First-principles data

We ran transition-state theory on r2SCAN+rVV10 on the etch step (*Si)2(*SiF)SiF + MeOH(g) → (*Si)2(*SiF)Si(OCH3) + HF(g) (MeOH replacing F) on Si(100)(2×1) with two F atoms per dimer (one on each Si) (1.18 nm² cell) (remark: this method missed its lab check on barriers) and found that its log10(r/s⁻¹) for barrier crossing per vacant site from the gas at 1 Torr and 25 °C is -3.4, its log10(r/s⁻¹) for barrier crossing per vacant site from the gas at 1 Torr and 250 °C is -1.3, its log10(r/s⁻¹) for barrier crossing per vacant site from the gas at 1 Torr and 600 °C is 0.0, its decadic logarithm of the barrier-crossing rate constant in s⁻¹ from the adsorbed state at 25 °C is -1.4, its decadic logarithm of the barrier-crossing rate constant in s⁻¹ from the adsorbed state at 250 °C is 4.5 and its decadic logarithm of the barrier-crossing rate constant in s⁻¹ from the adsorbed state at 600 °C is 7.6.
When the etch step (*O)2SiF2 + H2O(g) → (*O)SiF2(OH) + *OH (H2O breaking the Si-O back bond; once the site has reacted with 1 HF) on amorphous SiO₂ with a surface OH concentration of 4.1 × 10¹⁴ cm⁻² (at a site where one Si atom starts bonded to F at 1.57, F at 1.58, O at 1.59, O at 1.61 Å, 1.45 nm² cell) is calculated with transition-state theory on rev-vdW-DF2//r2SCAN+rVV10 (remark: r2SCAN+rVV10 missed its lab check on barriers; one patch of a glass that a learned potential made; one site of one small amorphous model; the surface is metastable, as it has a lower form), the log10(rate/s⁻¹) per free site, from the gas at 1 Torr and 25 °C is -6.6, the log10(rate/s⁻¹) per free site, from the gas at 1 Torr and 250 °C is -3.0, the log10(rate/s⁻¹) per free site, from the gas at 1 Torr and 600 °C is -1.0, the common logarithm of the elementary-step rate constant in s⁻¹ at 25 °C, referenced to the adsorbed state is -6.4, the common logarithm of the elementary-step rate constant in s⁻¹ at 250 °C, referenced to the adsorbed state is 1.5 and the common logarithm of the elementary-step rate constant in s⁻¹ at 600 °C, referenced to the adsorbed state is 5.7.